{"compound": "tetragonal iron aluminum nitride (Fe7AlN2)", "space_group": "P4/mmm, no. 123", "method": "HSE", "theoretical band gap [eV]": 0.0}
{"compound": "orthorhombic Pb4SSe2Te", "space_group": "F222, no. 22", "system": "biaxial ε_∥ = +3%, (110) plane", "method": "PET-OMAD-S (machine-learned potential)", "energy relative to the unstrained cell [meV/atom]": 12.50, "mean in-plane stress, positive in tension [GPa]": 2.198}
{"compound": "CS2", "space_group": "P42/mnm", "system": "at 1 GPa", "method": "r²SCAN+rVV10", "change in volume [%]": -10.60}
{"compound": "monoclinic W2Ru7Co3 intermetallic", "space_group": "Pm, no. 6", "method": "SevenNet-0 (machine-learned potential)", "remark": "without LO-TO splitting", "highest zone-center phonon [cm⁻¹]": 273}
{"compound": "triclinic C10H6Te2", "space_group": "P-1, no. 2", "method": "M05-2X", "theoretical smallest direct gap [eV]": 5.209}
{"compound": "orthorhombic Au2SnS2Se", "space_group": "Cmc2_1, no. 36", "method": "r²SCAN", "bulk modulus [GPa]": 16}
{"compound": "BaAu2Si", "space_group": "R3m", "method": "PBEsol+D3(BJ)", "remark": "doubtful: it includes the strain energy of another functional's geometry", "formation energy [eV per atom]": -0.4}
{"compound": "Pb2Hg3SeTe4", "space_group": "I4mm", "method": "GGA-PBEsol", "formation energy [eV per atom]": -0.1}
{"compound": "TaPt2Se3Te3", "space_group": "P3m1", "system": "on the lattice of VPt2Se3Te3", "method": "HSE06+D3(BJ)", "theoretical band gap [eV]": 0.0}
{"compound": "triclinic manganese zinc fluoride (MnZnF4)", "space_group": "P-1, no. 2", "method": "PBEsol+DMFT", "remark": "not the ground state", "largest lasting moment of a d shell in the paramagnet [μB]": 4.921, "largest instantaneous moment of a d shell [μB]": 4.929}
{"compound": "rhombohedral vanadium chromium germanide (V3Cr3Ge2)", "space_group": "R32, no. 155", "system": "ε_biax = +1.6% in the (0001) plane, all other strains zero", "method": "r²SCAN", "mean distance to the nearest neighbour [Å]": 2.406, "shortest distance from Cr to its first shell of neighbours [Å]": 2.340, "longest distance from Cr to its first shell of neighbours [Å]": 2.897}
{"compound": "orthorhombic MnNi3Te2Se2", "space_group": "Cmm2, no. 35", "method": "HSE", "formation energy [eV per atom]": 0.0}
{"compound": "Lu3TlC", "space_group": "Pm-3m", "method": "GGA-PBEsol", "Poisson's ratio (Hill average)": 0.171, "longitudinal speed of sound in a polycrystal [km/s]": 4.140, "transverse speed of sound in a polycrystal [km/s]": 2.608, "elastic Debye temperature [K]": 310.2}
{"compound": "orthorhombic SnGeCSi5", "space_group": "P222, no. 16", "system": "+1.5% [001] uniaxial strain", "method": "r²SCAN", "theoretical band gap [eV]": 0.0}
{"compound": "monoclinic Mg2Zn6SeSTe6", "space_group": "Cm, no. 8", "method": "HSE", "density [g/cm³]": 4.906, "mean distance to the nearest neighbour [Å]": 2.570, "lattice constant a [Å]": 28.05, "lattice constant b [Å]": 4.294, "lattice constant c [Å]": 7.433, "β of the conventional cell [°]": 95.04}
{"compound": "monoclinic Ta9Ir intermetallic", "space_group": "C2/m, no. 12", "system": "+2% [010] uniaxial strain", "method": "r²SCAN", "longest distance from Ta to its first shell of neighbours [Å]": 3.325, "mean transverse strain [%]": -0.679}
{"compound": "orthorhombic iron gallium nitride (Fe3GaN)", "space_group": "Cmcm, no. 63", "system": "biaxial ε_∥ = +1%, (001) plane", "method": "HSE", "density of states within about 0.2 eV of the Fermi level [states/eV per atom]": 0.222, "spin polarisation near the Fermi level [%]": -14.68, "largest spin moment on one atom [μB]": 3.254}
{"compound": "ZrGa2-type TiAl2", "method": "HSE", "density of states within about 0.2 eV of the Fermi level [states/eV per atom]": 0.301}
{"compound": "KTlO", "space_group": "C2/m", "system": "-2.4% uniaxial strain along [010]", "method": "mBJ", "hole mass (harmonic mean over directions) [m_e]": 1.496}
{"compound": "tetragonal yttrium copper arsenide (Y2Cu4As5)", "space_group": "I4/mmm, no. 139", "system": "-0.8% [110] uniaxial strain", "method": "HSE", "theoretical band gap [eV]": 0.0}
{"compound": "tetragonal cobalt platinum silicide (CoPt7Si2)", "space_group": "I4/mmm, no. 139", "method": "MACE-MPA-0 (machine-learned potential)", "formation energy [eV per atom]": -0.4}
{"compound": "Si2CO6", "space_group": "C2", "system": "+0.5% biaxial strain in the (001) plane", "method": "PET-OMat-S (machine-learned potential)", "energy relative to the unstrained cell [meV/atom]": 0.299, "mean in-plane stress, positive in tension [GPa]": 0.855}
{"compound": "MoFe2Pt", "space_group": "I-4m2", "method": "DFT-LDA", "volume [Å³ per atom]": 12}
{"compound": "orthorhombic MoPd2Cu intermetallic", "space_group": "Fmmm, no. 69", "method": "GGA-PBEsol", "remark": "doubtful: it relaxed to a cell whose proportions differ from the given one's by over 8%", "volume [Å³ per atom]": 14}